Simulation summary

fragmentation of gaseous HfH$_{3}$⁺ to HfH$_{2}$⁺ and a neutral H atom
functional: ωB97M-V//ωB97X-D3(BJ)
remark: not checked against measurements
E$_{diss}$ at 0 K: 2.91 eV

gas-phase dissociation Sn(tBu)(NMe2)⁻ → Sn(tBu) + NMe2⁻
functional: ωB97M-V//ωB97X-D3(BJ)
remark: not checked against measurements
E$_{diss}$ at 0 K: 2.80 eV

the gas-phase dissociation MnMe2⁺ → MnMe + CH3⁺
functional: ωB97M-V//ωB97X-D3(BJ)
remark: not checked against measurements; a ground state's spin is unsure
E$_{diss}$ at 0 K: 4.80 eV

the gas-phase dissociation MoCl2(CO)⁻ → MoCl2⁻ + CO
functional: ωB97M-V//ωB97X-D3(BJ)
remark: not checked against measurements
E$_{diss}$ at 0 K: 1.02 eV

the gas-phase dissociation BOCl2⁺ (rearranged) → BCl2 + O⁺
functional: ωB97M-V//ωB97X-D3(BJ)
remark: not checked against measurements; unsure, as CCSD(T) disagrees
E$_{diss}$ at 0 K: 9.19 eV

the gas-phase dissociation TaCl4(NMe2)⁺ → TaCl3(NMe2)⁺ + Cl
functional: ωB97M-V//ωB97X-D3(BJ)
remark: not checked against measurements
E$_{diss}$ at 0 K: 1.66 eV

gas-phase dissociation of the weakly bound complex CH$_{2}$Cl$_{2}$⁻ into CHCl$_{2}$ and H⁻
functional: ωB97M-V//ωB97X-D3(BJ)
remark: not checked against measurements
E$_{diss}$ at 0 K: 3.88 eV

gas-phase dissociation AsCl2(NHtBu)⁺ → AsCl(NHtBu)⁺ + Cl
functional: ωB97M-V//ωB97X-D3(BJ)
remark: not checked against measurements; the ion is at best metastable
E$_{diss}$ at 0 K: 1.46 eV